Formula & Symmetry & System & Method & Closest molybdenum–selenium distance, charge state +3 [Å] & Closest molybdenum–selenium distance, charge state +2 [Å] & Closest molybdenum–selenium distance, charge state +1 [Å] & Closest molybdenum–selenium distance, charge state 0 [Å] & Closest molybdenum–selenium distance, charge state -2 [Å] & Closest molybdenum–selenium distance, charge state -3 [Å] \\
\hline
cristobalite-like GeSe2 & I-42d & interstitial Mo atom & hybrid DFT (HSE06) & 2.57 & 2.58 & 2.49 & 2.48 & 2.45 & 2.48 \\